{"formula": "Bi4MnS7", "sg": "#12", "xc": "r2SCAN+rVV10", "VBM-referenced center of mass of the occupied S 3p partial DOS [eV]": -2.86}
{"formula": "YAu7Ga5", "sg": "#44", "xc": "r2SCAN", "volume [Å³/atom]": 17.9}
{"formula": "Hf4Co2In5", "sg": "#10", "xc": "r2SCAN", "largest on-site spin moment (sphere-integrated) [μ_B]": 0.92}
{"formula": "LaAg2Al4", "sg": "#65", "xc": "r2SCAN", "unscreened intraband plasma energy [eV]": 5.45, "smallest principal value of unscreened ħω_p [eV]": 3.33, "lowest volume plasmon energy E_p [eV]": 12.63, "plasmonic quality factor −ε_1/ε_2 at 633 nm": 0.49, "solar absorptance α_s (opaque) [%]": 29, "daylight transmission at 10 nm thickness [%]": 21}
{"formula": "Na5LiCo2(CO3)2(PO4)2", "sg": "P1", "xc": "r2SCAN+U", "E_hull [meV atom⁻¹]": 12, "ρ [g/cm^3]": 3.11}
{"formula": "C30H44N2O4", "sg": "P-1", "xc": "r2SCAN+rVV10", "N 2p orbital occupancy per atom": 3.5, "VBM-referenced center of mass of the occupied N 2p partial DOS [eV]": -3.17}
{"formula": "CaAgZnAl", "sg": "#216", "xc": "r2SCAN", "ε_1 at 633 nm": -25, "imaginary part of the relative permittivity at 633 nm": 19}
{"formula": "Pd8In2As", "sg": "#71", "xc": "r2SCAN", "magnitude of the As quadrupole coupling constant [MHz]": 87.6, "highest NQR transition frequency for As [MHz]": 45.7}
{"formula": "Ca2NbWO6", "sg": "#14", "xc": "r2SCAN+U", "largest on-site spin moment (sphere-integrated) [μ_B]": 1.38, "average spin splitting within 1 eV below the valence band maximum [eV]": 0.029, "mean spin-splitting energy over the first 1 eV of the unoccupied bands [eV]": 0.028, "total energy of the lowest non-AM ordering minus that of the lowest AM ordering [meV per magnetic atom]": 0.1}
{"formula": "Y3Rh8Cu", "sg": "R3m", "xc": "r2SCAN", "ω_p [eV]": 4.03, "r.m.s. Fermi speed [×10⁵ m/s]": 4.09, "ρ_0 × λ [×10⁻¹⁶ Ω m²]": 13.0, "minimum plasma frequency [eV]": 3.69, "ω_p,max [eV]": 4.20, "ρλ product along the best axis [×10⁻¹⁶ Ω m²]": 12.2}
{"formula": "Cu2Cd3Br8", "sg": "#12", "xc": "r2SCAN+rVV10", "hole density-of-states effective mass [mₑ]": 4.4, "effective valence band density of states (300 K) [cm⁻³]": 2.4e+20, "energy separation between the two highest valence bands [eV]": 0.03}
{"formula": "Ac5As2O10Cl", "sg": "#12", "xc": "r2SCAN", "m_h at 2° to [001] [mₑ]": 3.1, "m_h* along b [mₑ]": 9.6, "hole mass 2° off the bc-plane normal [mₑ]": 12}
{"formula": "Y4Ni3Al16", "sg": "P4/mmm", "xc": "r2SCAN", "shear modulus μ [GPa]": 69.3, "Young's modulus E [GPa]": 168, "Poisson ratio": 0.21, "ρ [g/cm^3]": 3.98, "bulk modulus [GPa]": 96.7, "universal elastic anisotropy index": 0.19}
{"formula": "C10H16O10Zn", "sg": "#2", "xc": "r2SCAN+rVV10", "m_e* [mₑ]": 2.40}
{"formula": "Ti6Cr7", "sg": "#166", "xc": "r2SCAN", "incompressibility [GPa]": 149}
{"formula": "Pr2Mn3Sb4S12", "sg": "#2", "xc": "r2SCAN", "shear modulus μ [GPa]": 25.0, "Young's modulus E [GPa]": 62.5, "Poisson ratio": 0.25, "ρ [g/cm^3]": 4.62, "bulk modulus [GPa]": 39.8, "universal elastic anisotropy index": 0.37}